Computed values

| Crystal | System | Theory | Remark | Impurity segregation energy from substitutional solution in bulk molybdenum, energetically most favourable site (negative if bound) [eV] |
|---|---|---|---|---|
| Ge impurity at the coincidence interface of (110)-oriented Mo and (0001)-oriented Ru | A = 1.05 nm² per solute, coincidence lattice of 15:16 surface meshes, azimuthal rotation 24.7°, Ru strained by 3% and 0.9% | GGA-PBEsol | not checked against measurements; an idealized interface, with no sites tried inside the Ru | -0.56 |